First-principles data

Calculations on the reaction cyclo[CH(O)CH2CH2CHCHCH]* → chd* + O* on Ru(0001) (chd: 1,3-cyclohexadiene) with r²SCAN+rVV10//rev-vdW-DF2 (remark: not checked against measurements) yield a reaction energy E<sub>rxn</sub>, non-interacting separate adsorbates of -0.97 eV.
With r²SCAN+rVV10, we obtain for the reaction NMe2* + H* → HNMe2 (ligand's removal by adsorbed hydrogen; following HNMe2 → NMe2* + H*) on unpassivated Mo(110) surface (1.12 nm² cell) (remark: not checked against measurements) a ΔE<sub>rxn</sub> (separated products) of 2.31 eV, a reaction energy, final state = products on the surface before desorption of 0.86 eV and a desorption energy of the volatile product of 1.44 eV.
Calculations on the reaction Cl* + MoOCl4 → MoOCl5* (bound by one of its O in the place of that Cl) on Cl-covered m-HfO<sub>2</sub>(-111) (terminal: 2.3 nm⁻², bridging: 6.9 nm⁻²) (1.31 nm² cell) with ωB97M-V//r²SCAN+rVV10 (remark: not checked against measurements; includes the strain of a crowded layer) yield a reaction energy from the separated reactants to the adsorbed products of 0.27 eV.
Calculations on the reaction O-H* + SiMe2(tBu)(NMe2) → O-SiMe2(tBu)* + HNMe2 (SiMe2(tBu)(NMe2) = (tert-butyl)(dimethylamino)dimethylsilane) on amorphous SiO2 with 4.1 OH per nm² (1.45 nm² cell) with rev-vdW-DF2//r²SCAN+rVV10 (remark: not checked against measurements; one patch of a glass that a learned potential made; the slab has a lower form) yield a reaction energy from the separated reactants to the adsorbed products of -1.35 eV, a reaction energy between isolated reactants and isolated products of -1.01 eV and a ΔE<sub>des</sub> (gaseous product) of 0.34 eV.
Calculations on the reaction Cl* + AsH3 → AsH2* + HCl on Si(100)-(2×1), with one Cl on each dimer atom (1.18 nm² cell) with rev-vdW-DF2//r²SCAN+rVV10 (remark: not checked against measurements) yield a reaction energy between isolated reactants and isolated products of 0.29 eV.
Calculations on the reaction Rh(C2H4)2(acac)* → Rh(CH3C(O)CHC(CH2)O)(C2H4)2* + H* on Rh(111) (acac: acetylacetonate) with rev-vdW-DF2 (remark: this method puts whole depositions too far uphill) yield a reaction energy E<sub>rxn</sub>, non-interacting separate adsorbates of -0.34 eV.
With optB88-vdW//rev-vdW-DF2, we obtain for the elementary step Al(CH<sub>3</sub>)<sub>3</sub>Cl* + * → Al(CH<sub>3</sub>)<sub>2</sub>Cl* + CH<sub>3</sub>* on W(110) (remark: this method puts whole depositions too far uphill; a bond is so stretched that an adsorbate may be little more than its pieces) a reaction energy E<sub>rxn</sub>, non-interacting separate adsorbates of -0.28 eV.